Within HSE06, BaSrSi4 (C2221) (remark: doubtful: it includes the strain energy of another functional's geometry) is found to have a mixing energy relative to BaSi2 and SrSi2 in the P4332 structure of 2.355 meV/atom.